Crystal & Space group & Theory & Atomic volume [Å³ per atom] \\
\hline
Sb2AsNF & C2/m & GGA-PBE & 21.9 \\